Q: What does M06-HF give for SrBiO3 [P21/c] (+3% biaxial strain in the (010) plane)?
A: The strong-absorption edge at α = 10 × 10⁴ cm⁻¹ is 7.500 eV, the reflectance at 589 nm is 9.649 %, the refractive index n (λ = 589 nm) is 1.901, the extinction coefficient at 589 nm is 0.000, the refractive index n (λ = 193 nm) is 2.272 and the extinction coefficient at 193 nm is 0.000.

When unstrained HgSe (zinc blende, F-43m) is measured, the electron mass is 0.03 m_e.
Q: What does rev-vdW-DF2 give for cinnabar-type HgSe [P3221] (+1.2% shear strain between [11-20] and [1-100])?
A: The m_e* is 1.21 mₑ.

Task: estimate the MACE-MPA-0 (machine-learned potential) result for IrNbSi [P-62m].
Answer: formation enthalpy -0.76 eV per atom

Q: What does PBEsol give for Sn6CuPd [R-3]?
A: The theoretical VBM–CBM gap is 0.00 eV.

Task: estimate the PET-OMat-S (machine-learned potential) result for Pb3SnMn2 [Fmm2] ((001) plane strained biaxially by +2.4%).
Answer: E_strain 6.689 meV/atom and average in-plane stress (tensile positive) 1.781 GPa

Q: What does HSE06 give for In3YN4 [Pm-3m] (in the ScIn3N4 lattice)?
A: The theoretical direct band gap is 1.464 eV.

Task: estimate the GW (G0W0@HSE06) result for CuBa2LiP2 [P-6m2].
Answer: theoretical VBM–CBM gap 1.06 eV

Task: estimate the WC result for TaCo4Au [F-43m] (remark: doubtful).
Answer: total magnetic moment per atom 0.46 Bohr magnetons per atom

Task: estimate the SevenNet-0 (machine-learned potential) result for ZnPbTe2 [R-3m].
Answer: formation enthalpy -0.32 eV per atom

Q: What does B3PW91 give for TaCdZnN3 [Cm]?
A: The theoretical VBM–CBM gap is 3.01 eV.

Q: What does WC give for Co2InAg3Au4 [Amm2] (remark: not the ground state)?
A: The total magnetic moment per atom is 0.37 Bohr magnetons per atom.

Q: What does GFN1-xTB (tight binding) give for Al5In2P7 [R3m]?
A: The cell volume per atom is 22.9 Å³/atom.

Q: What does TASK give for SnAsS3 [R-3]?
A: The theoretical direct band gap is 1.610 eV.

Task: estimate the r2SCAN result for Pb2Hf3 [P4/mbm].
Answer: cell volume per atom 23.1 Å³/atom

Task: estimate the r2SCAN result for Mn3FePd2 [P4/mmm].
Answer: total magnetic moment per atom 2.48 Bohr magnetons per atom

Q: What does r2SCAN give for CuAgCs2Te2 [P-6m2]?
A: The compression modulus is 28 GPa.

Q: What does PBEsol+DMFT give for HfNb2O6 [C2/c]?
A: The largest lasting magnetic moment of any d shell in the paramagnetic regime is 0.090 Bohr magnetons and the largest instantaneous d-shell magnetic moment is 1.419 Bohr magnetons.

Task: estimate the r2SCAN result for Cu7W [Fm-3m].
Answer: formation enthalpy 0.36 eV per atom

Q: What does PBEsol give for ordered Cs0.5K1.5S [P-4m2]?
A: The cell volume per atom is 35.5 Å³/atom.

Q: What does HSE06 give for α-NiMoO4 [C2/m] (+0.8% biaxial strain in the (100) plane)?
A: The maximum distance from Ni to its first-shell neighbors is 2.104 angstrom and the strain perpendicular to the (100) plane is -0.866 %.

Task: estimate the r2SCAN result for Li2SnF6 [P321].
Answer: m_e* 0.78 mₑ

Q: What does rVV10 give for C8H6S2 [P2_1/c]?
A: The harmonic mean of the directional hole effective masses is 3.922 mₑ.

Q: What does rev-vdW-DF2 give for beta-KrF2 (P = 2 GPa)?
A: The m_e* is 0.93 mₑ.

Task: estimate the PBEsol result for CuLuO2 [R-3m].
Answer: theoretical VBM–CBM gap 2.42 eV

Task: estimate the PBEsol result for Zn4HgCdS6 [P3m1].
Answer: elastic stiffness c33 137.4 GPa, elastic stiffness c44 21.54 GPa, Poisson's ratio (Voigt–Reuss–Hill average) 0.336, polycrystalline longitudinal sound velocity 4.558 km/s, v_t (polycrystal) 2.263 km/s and Debye temperature from elastic constants 273.5 K

Task: estimate the LDA result for tetrataenite (FeNi) (+1.12% [100]/[001] shear strain).
Answer: theoretical VBM–CBM gap 0.00 eV

Q: What does HSE06 give for Sn3HfS7Se [R3m]?
A: The theoretical direct band gap is 1.636 eV.

Q: What does r2SCAN give for cubic FeBaO3 [Pm-3m]?
A: The mean density of states in a window of roughly ±0.2 eV centred on E_F is 0.131 states/eV per atom and the largest local magnetic moment (spin contribution) is 3.455 Bohr magnetons.

Q: What does PBEsol give for GaCu4Y5 [P4/mmm] (uniaxial [001] strain of +2.4%) (remark: doubtful)?
A: The E_strain is 3.746 meV/atom.

Q: What does vdW-DF-C09 give for GaAuGeSe4 [I-4] (remark: without LO-TO splitting)?
A: The top zone-centre optical mode is 259 cm-1.

Task: estimate the r2SCAN result for AlIn2F6 [C2/m].
Answer: formation enthalpy -2.97 eV per atom

Q: What does LDA give for BiScO4 [Cmmm] ((010) plane strained biaxially by +0.5%)?
A: The theoretical direct band gap is 0.242 eV.